Simulation summary

1. amorphous In-Ga-Zn-O (In:Ga:Zn = 1:3:2), Ga atom (neighbours O at 1.81, 1.85 and 1.87 Å; H at 1.84 Å; nearest metal Zn at 2.83 Å; 1.79 Å from the defect) at an O vacancy holding one H (charge 0; as H on metal; the missing O was bonded to 2 Ga and 1 Zn; nearest metals Ga at 1.8 Å, Ga at 1.9 Å, Zn at 2.6 Å, Ga at 3.5 Å and Zn at 3.6 Å): r2SCAN (remark: a learned potential made the glass; this form is never the stable one in HSE06) local s spin magnetization inside the PAW sphere 0.043 electrons, atomic p spin population (PAW sphere) 0.047 electrons, d component of the site-projected spin magnetisation (PAW sphere) 0.010 electrons
2. InGaZnO4 in the amorphous state, Zn atom (neighbours O at 1.94, 1.95, 1.95 and 2.22 Å; nearest metal In at 2.92 Å; 4.21 Å from the defect) at an O vacancy (charge +1; the missing O was bonded to 2 Ga and 2 Zn; nearest metals Ga at 1.6 Å, Zn at 1.9 Å, Zn at 2.4 Å, Ga at 2.4 Å and Zn at 3.5 Å): HSE06 on r²SCAN geometries (remark: a learned potential made the glass; this form is never the stable one in HSE06) local s spin magnetization inside the PAW sphere 0.002 electrons, atomic p spin population (PAW sphere) 0.003 electrons, d component of the site-projected spin magnetisation (PAW sphere) 0.001 electrons
3. amorphous In-Ga-Zn-O (In:Ga:Zn = 2:1:3), O atom (neighbours Zn at 2.01 Å (which has 4 O), In at 2.10 Å (5 O), In at 2.12 Å (3 O); 2.85 Å from the defect) at an O vacancy (charge +1; the missing O was bonded to 1 In and 2 Zn; nearest metals In at 1.4 Å, Zn at 2.5 Å, Zn at 2.8 Å, In at 3.0 Å and Zn at 3.2 Å): LAK on r²SCAN geometries (remark: a learned potential made the glass; this form is never the stable one in HSE06) local s spin magnetization inside the PAW sphere 0.007 electrons, atomic p spin population (PAW sphere) 0.069 electrons
4. amorphous In-Ga-Zn-O (In:Ga:Zn = 1:3:6), Zn atom (neighbours O at 1.94, 1.94, 2.02 and 2.27 Å; nearest metal Ga at 3.01 Å; 4.87 Å from the defect) at an O vacancy (charge +1; the missing O was bonded to 1 Ga and 2 Zn; nearest metals Zn at 1.6 Å, Ga at 1.8 Å, Zn at 2.4 Å, Zn at 2.6 Å and Ga at 2.8 Å): r2SCAN (remark: a learned potential made the glass; this form is never the stable one in HSE06) local s spin magnetization inside the PAW sphere 0.002 electrons, atomic p spin population (PAW sphere) 0.002 electrons, d component of the site-projected spin magnetisation (PAW sphere) 0.004 electrons
5. amorphous indium-gallium oxide (3:1 In:Ga), Ga atom (neighbours O at 1.82, 1.84 and 1.84 Å; nearest metal Ga at 2.90 Å; 1.74 Å from the defect) with the most spin in its sphere at an O vacancy (charge +1; the missing O was bonded to 1 In and 2 Ga; nearest metals Ga at 1.7 Å, In at 2.1 Å, Ga at 2.1 Å, Ga at 3.2 Å and In at 3.2 Å): HSE06 on r²SCAN geometries (remark: a learned potential made the glass; this form is never the stable one in HSE06) local s spin magnetization inside the PAW sphere 0.079 electrons, atomic p spin population (PAW sphere) 0.103 electrons, d component of the site-projected spin magnetisation (PAW sphere) 0.012 electrons
6. amorphous gallium-zinc oxide (5:1 Ga:Zn), O atom (neighbours Ga at 1.89 Å (which has 5 O), Ga at 1.89 Å (4 O), Ga at 1.92 Å (3 O); 2.62 Å from the defect) at an O vacancy holding one H (charge 0; as H on metal; the missing O was bonded to 3 Ga; nearest metals Ga at 1.3 Å, Ga at 1.7 Å, Ga at 2.8 Å, Ga at 3.3 Å and Ga at 3.5 Å): LAK on r²SCAN geometries (remark: a learned potential made the glass; this form is never the stable one in HSE06) local s spin magnetization inside the PAW sphere 0.005 electrons, atomic p spin population (PAW sphere) 0.050 electrons
7. amorphous indium-gallium oxide (1:2 In:Ga), Ga atom (neighbours O at 1.81, 1.83 and 1.84 Å; nearest metal In at 2.81 Å; 2.96 Å from the defect) at an O vacancy holding one H (charge 0; as H on metal; the missing O was bonded to 3 In and 1 Ga; nearest metals Ga at 1.8 Å, In at 2.2 Å, In at 2.4 Å, In at 2.8 Å and Ga at 3.0 Å): r2SCAN (remark: a learned potential made the glass; this form is never the stable one in HSE06) local s spin magnetization inside the PAW sphere 0.050 electrons, atomic p spin population (PAW sphere) 0.078 electrons, d component of the site-projected spin magnetisation (PAW sphere) 0.020 electrons
8. amorphous indium-gallium oxide (1:1 In:Ga), In atom (neighbours O at 2.02, 2.05, 2.17, 2.28 and 2.49 Å; nearest metal Ga at 3.18 Å; 1.97 Å from the defect) at an O vacancy (charge +1; the missing O was bonded to 3 In; nearest metals In at 2.0 Å, In at 2.1 Å, In at 2.5 Å, Ga at 3.4 Å and In at 3.4 Å): r2SCAN (remark: a learned potential made the glass; this form is never the stable one in HSE06) local s spin magnetization inside the PAW sphere 0.018 electrons, atomic p spin population (PAW sphere) 0.023 electrons, d component of the site-projected spin magnetisation (PAW sphere) 0.013 electrons
9. amorphous In-Ga-Zn-O (In:Ga:Zn = 4:1:1), In atom (neighbours O at 2.05, 2.07, 2.12 and 2.26 Å; nearest metal Ga at 3.07 Å; 2.07 Å from the defect) at an O vacancy (charge +1; the missing O was bonded to 4 In; nearest metals In at 1.8 Å, In at 2.1 Å, In at 2.2 Å, In at 2.6 Å and In at 3.6 Å): r2SCAN (remark: a learned potential made the glass; this form is never the stable one in HSE06) local s spin magnetization inside the PAW sphere 0.022 electrons, atomic p spin population (PAW sphere) 0.025 electrons, d component of the site-projected spin magnetisation (PAW sphere) 0.011 electrons
10. amorphous In-Zn oxide (In:Zn = 1:2), H atom (neighbours Zn at 1.74 Å (which has 4 O), Zn at 1.79 Å (4 O), In at 2.30 Å (6 O); nearest O at 2.24 and 2.36 Å) with the most spin in its sphere at interstitial H (charge 0; as H on metal; nearest metals Zn at 1.7 Å, Zn at 1.8 Å, In at 2.3 Å, In at 2.7 Å and Zn at 3.5 Å): r2SCAN (remark: a learned potential made the glass; this form is never the stable one in HSE06) local s spin magnetization inside the PAW sphere 0.195 electrons
11. amorphous indium-zinc oxide (2:1 In:Zn), O atom (neighbours Zn at 1.97 Å (which has 4 O), Zn at 2.03 Å (5 O), In at 2.16 Å (6 O), In at 2.17 Å (6 O); 2.36 Å from the defect) at interstitial H (charge 0; as H on metal; nearest metals Zn at 1.8 Å, Zn at 1.9 Å, Zn at 2.4 Å, In at 2.6 Å and In at 2.9 Å): LAK on r²SCAN geometries (remark: a learned potential made the glass; the structure isn't a minimum in HSE06; this form is never the stable one in HSE06) local s spin magnetization inside the PAW sphere 0.003 electrons, atomic p spin population (PAW sphere) 0.071 electrons
12. amorphous In-Ga-Zn-O (In:Ga:Zn = 1:4:1), H atom (neighbours Ga at 1.70 Å (which has 4 O), Zn at 1.81 Å (3 O); nearest O at 2.53 and 2.58 Å) at an O vacancy holding one H (charge 0; as H on metal; the missing O was bonded to 2 Ga and 1 Zn; nearest metals Ga at 1.8 Å, Ga at 2.0 Å, Zn at 2.1 Å, Ga at 2.9 Å and Ga at 3.6 Å): r2SCAN (remark: a learned potential made the glass; it may ionize in a larger cell; this form is never the stable one in HSE06) local s spin magnetization inside the PAW sphere 0.028 electrons
13. amorphous In-Ga oxide (In:Ga = 1:5), Ga atom (neighbours O at 1.90, 1.92 and 1.92 Å; nearest metal Ga at 3.11 Å; 1.74 Å from the defect) with the most spin in its sphere at an O vacancy (charge +1; the missing O was bonded to 3 Ga; nearest metals Ga at 1.7 Å, Ga at 2.7 Å, Ga at 2.7 Å, Ga at 3.2 Å and Ga at 3.3 Å): r2SCAN (remark: a learned potential made the glass; this form is never the stable one in HSE06) local s spin magnetization inside the PAW sphere 0.201 electrons, atomic p spin population (PAW sphere) 0.115 electrons, d component of the site-projected spin magnetisation (PAW sphere) 0.001 electrons
14. amorphous In-Ga-Zn oxide (In:Ga:Zn = 2:1:2), O atom (neighbours Ga at 1.86 Å (which has 4 O), Zn at 2.04 Å (4 O), In at 2.21 Å (5 O), In at 2.61 Å (4 O); 4.44 Å from the defect) at an O vacancy holding one H (charge 0; as H on metal; the missing O was bonded to 1 In, 1 Ga and 1 Zn; nearest metals Ga at 1.8 Å, Zn at 1.9 Å, In at 2.7 Å, Zn at 3.0 Å and Zn at 3.3 Å): HSE06 on r²SCAN geometries (remark: a learned potential made the glass; it may ionize in a larger cell; this form is never the stable one in HSE06) local s spin magnetization inside the PAW sphere 0.013 electrons, atomic p spin population (PAW sphere) 0.034 electrons
15. amorphous gallium-zinc oxide (1:1 Ga:Zn), Zn atom (neighbours O at 1.92, 1.93 and 2.00 Å; H at 1.67 Å; nearest metal Zn at 2.69 Å; 1.67 Å from the defect) at interstitial H (charge 0; as H on metal; nearest metals Zn at 1.7 Å, Zn at 1.9 Å, Ga at 3.1 Å, Zn at 3.4 Å and Ga at 3.6 Å): LAK on r²SCAN geometries (remark: a learned potential made the glass; the structure isn't a minimum in HSE06; this form is never the stable one in HSE06) local s spin magnetization inside the PAW sphere 0.008 electrons, atomic p spin population (PAW sphere) 0.029 electrons, d component of the site-projected spin magnetisation (PAW sphere) 0.056 electrons
16. amorphous In-Ga-Zn-O (In:Ga:Zn = 1:1:2), In atom (neighbours O at 2.01, 2.11, 2.20, 2.25 and 2.26 Å; nearest metal Zn at 2.96 Å; 2.32 Å from the defect) at an O vacancy (charge +1; the missing O was bonded to 1 In, 1 Ga and 2 Zn; nearest metals Zn at 1.7 Å, Zn at 2.0 Å, In at 2.3 Å, Ga at 2.9 Å and Ga at 3.7 Å): r2SCAN (remark: a learned potential made the glass; this form is never the stable one in HSE06) local s spin magnetization inside the PAW sphere 0.003 electrons, atomic p spin population (PAW sphere) 0.008 electrons, d component of the site-projected spin magnetisation (PAW sphere) 0.007 electrons